Computed values

r2SCAN+rVV10 gives the ligand transfer F* + SiHCl(CH3)2 → Cl* + SiHF(CH3)2, which hands Cl to a top Y atom (originally bonded to 3 O and 3 F) on Y2O3(111) (bixbyite, Ia-3, fluorinated surface, 3.1 F/nm²) (1.94 nm² cell) (remark: this method missed its lab check on barriers) a transition-state energy (relative to the separated reactants) of 0.35 eV and a reverse barrier (from the adsorbed products) of 1.57 eV.
r2SCAN+rVV10 predicts that the reaction Si-O + H2S → Si-SH + H-O of one molecule with one Si-O bond in a-La2Si2O7 (at one typical bond) (remark: barely checked against measurements; a learned potential made the glass; probably about 0.2 eV too low, to judge by coupled cluster on molecules; the search is unsure in glasses with a metal; many such bonds gave no path; a higher saddle may lie on the way) has a transition-state energy (relative to the free gas and the empty glass) of 2.42 eV.